DFT results

GeSe4V (P-3m1) (1:1 superlattice) was studied in PBE+D3(BJ), where its spin polarization P close to the Fermi level equals 40.66 % and its largest on-site spin moment equals 1.054 μ_B. Within MACE-MPA-0 (machine-learned potential), GeNiPdSi (Pm) is found to have a heat of formation of -0.45 eV/atom.